Task: estimate the HSE12s+SOC result for W8NbMo (P-1) (under biaxial strain of -1.5% in the (001) plane) (remark: doubtful).
Answer: density of states within about 0.2 eV of the Fermi level 0.310 states/eV per atom

Task: estimate the SCAN result for HfCoNiSi3 (R3m) (under biaxial strain of -0.5% in the (0001) plane).
Answer: density of states within about 0.2 eV of the Fermi level 0.318 states/eV per atom

Q: What does HSE12+SOC give for Hf2Sn (I4/mcm) (lattice fixed to that of Hf2Ge)?
A: The density of states within about 0.2 eV of the Fermi level is 0.251 states/eV per atom.

Q: What does BLYP give for TaRu3RhAl3 (Amm2)?
A: The density of states within about 0.2 eV of the Fermi level is 0.320 states/eV per atom.

Q: What does HSE06 give for YPdZnGe2 (I-4m2)?
A: The density of states within about 0.2 eV of the Fermi level is 0.168 states/eV per atom.

Task: estimate the r2SCAN result for Ti3SiC (Pm-3m).
Answer: density of states within about 0.2 eV of the Fermi level 0.939 states/eV per atom, Drude plasma energy (mean over directions) 2.696 eV and resistivity times mean free path, ρλ (mean over directions) 15.19 10⁻¹⁶ Ω m²

Task: estimate the PBEsol result for Sc3Al4Ge2 (P-62m) (on the lattice of Y3Al4Ge2).
Answer: density of states within about 0.2 eV of the Fermi level 0.584 states/eV per atom

Q: What does PBEsol give for Ti2NbSn (Ama2) (lattice fixed to that of Ti2VSn) (remark: doubtful: the average over energy may be far from the value at the Fermi level itself, and can even change the other way)?
A: The density of states within about 0.2 eV of the Fermi level is 1.438 states/eV per atom.

Q: What does optPBE-vdW give for hcp Cd (P63/mmc)?
A: The density of states within about 0.2 eV of the Fermi level is 0.348 states/eV per atom, the Drude plasma energy (mean over directions) is 8.100 eV, the Drude plasma energy (in the basal plane) is 8.127 eV, the Drude plasma energy (along c) is 8.046 eV, the resistivity times mean free path, ρλ (mean over directions) is 10.48 10⁻¹⁶ Ω m² and the resistivity times mean free path, ρλ (in the basal plane) is 10.06 10⁻¹⁶ Ω m².

Task: estimate the N12 result for MoRh6Sn (P4/mmm).
Answer: density of states within about 0.2 eV of the Fermi level 0.707 states/eV per atom

Q: What does HISS give for NiTa7 (P4/mmm)?
A: The density of states within about 0.2 eV of the Fermi level is 0.605 states/eV per atom.

Q: What does vdW-DF-cx give for Hf2TaCN (R3m) (lattice fixed to that of Hf2ZrCN)?
A: The density of states within about 0.2 eV of the Fermi level is 0.243 states/eV per atom.

Task: estimate the MS1 result for Ti6AgGa (P-6m2) (remark: doubtful: the average over energy may be far from the value at the Fermi level itself, and can even change the other way).
Answer: density of states within about 0.2 eV of the Fermi level 1.470 states/eV per atom

Task: estimate the vdW-DF2 result for NbRuPtCu (Pmmm).
Answer: density of states within about 0.2 eV of the Fermi level 0.338 states/eV per atom and mean Fermi velocity 4.169 10⁵ m/s

Task: estimate the PBEsol result for LiAgRuH6 (P-6m2).
Answer: density of states within about 0.2 eV of the Fermi level 0.319 states/eV per atom

Task: estimate the r2SCAN+SOC result for Ba2Cd3AgGe4 (C222) (remark: doubtful).
Answer: density of states within about 0.2 eV of the Fermi level 0.188 states/eV per atom